Calculated properties

Within r2SCAN+rVV10, from the optical spectrum, Cu1 F1 P1 Sr1 (P4/nmm) is found to have a plasma frequency of the conduction electrons of 3.59 eV. Within r2SCAN, from the optical spectrum, Mg4 N3 Zr1 (R-3m) is found to have a plasma frequency of the conduction electrons of 3.55 eV. Ba1 Bi1 F1 (P4/nmm) was studied in r2SCAN+rVV10, from the optical spectrum, where its plasma frequency of the conduction electrons equals 5.74 eV. Sc20Zr7N26 (Fm-3m) was studied in r2SCAN, from the optical spectrum, where its plasma frequency of the conduction electrons equals 2.86 eV.